Cu2ScAlO4 (P21/m) | DFT (r2SCAN) | density: 4.84 g/cm³ | energy above competing phases: 42 meV/atom | cohesive energy: 5.75 eV/atom
CuAl2SbO6 (P63/mcm) | r2SCAN+rVV10 | formation energy: -2.03 eV per atom
U2Co2Al (Immm) | DFT (r2SCAN) | volume: 16.9 Å³ per atom
Cs3Bi2CuS5 (P2/c) | r2SCANh | calculated least direct gap: 1.69 eV | density: 4.91 g/cm³ | energy above competing phases: 40 meV/atom